Calculated properties

Ca2AuN (R-3m, #166) by DFT-PBEsol → calculated energy gap 0.6 eV
1T-HfSe2 (P-3m1), -0.5% uniaxial strain along [11-20] by CAM-B3LYP → calculated energy gap 3.7 eV; vs expt.: unstrained HfSe2 (P-3m1): band gap = 1.13 eV
Ca4Bi2O (I4/mmm), +4.5% shear strain between [100] and [001] by DFT-PBEsol → calculated energy gap 0.6 eV
Zn4InGaO7 (P6_3/mmc, #194), +3% strain along the [1-100] axis, no transverse cell relaxation by DFT-r2SCAN → calculated energy gap 1.4 eV; vs expt.: Zn4InGaO7 (amorphous): optical gap = 2.85 eV (298 K, nominal target composition, film Zn content differs, Tauc plot)
hexagonal MnCoGe, (10-10) biaxial strain, ε∥ = +2.4%, ε⊥ = 0 by AM05 → calculated energy gap 0.0 eV
Ga4AlP4Sb (Imm2), -3% biaxial strain in the (001) plane by B1WC → calculated energy gap 1.1 eV
CaGaH5 (P2_1, #4), (001) in-plane biaxial strain of +2% by r2SCAN+D3(BJ) → calculated energy gap 2.9 eV
Ba4PbO5 (I4, #79) by SCAN+rVV10 → calculated energy gap 2.6 eV